{"formula": "2H-WSe2", "sg": "P63/mmc", "case": "interstitial Ni", "xc": "HSE", "nearest-neighbor Ni-Se distance (charge state +1) [angstrom]": 2.28}